Calculated properties

HfCl4 adsorbate on the (110) face of chlorinated rutile TiO2, 2.6 terminal Cl/nm² and 2.6 bridging Cl/nm² (coverage 0.87 per nm², intact) was studied in RPBE-D3//r2SCAN+rVV10 (remark: not checked against measurements; depends on the slab's thickness), where its adsorption energy (negative if bound) equals -0.55 eV.

PtF5/PtSi(011), Si-terminated, axes b < a < c was studied in optB88-vdW//rev-vdW-DF2 (remark: the same calculation in rev-vdW-DF2 missed its lab check; some starts fell apart, so it may be short-lived), where its adsorption energy (negative if bound) equals -6.52 eV and its formation energy (against Pt(s), HF(g) and H2(g)) equals 1.03 eV.

aniline adsorbed on hydroxylated wurtzite ZnO(10-10), with 3.0 terminal OH, 3.0 bridging OH and 3.0 H2O per nm² (coverage 0.75 per nm², intact) was studied in r2SCAN+rVV10 (remark: not checked against measurements), where its adsorption energy (negative if bound) equals -0.87 eV.

Within rev-vdW-DF2//r2SCAN+rVV10, atomic O adsorbed on chlorinated monoclinic HfO2(-111), with 2.3 terminal Cl and 6.9 bridging Cl per nm² (coverage 0.76 per nm²) (remark: not checked against measurements; a bond of the surface opens) is found to have an adsorption energy (negative if bound) of -4.83 eV and an adsorption energy (against half a free O2 molecule) of -1.75 eV.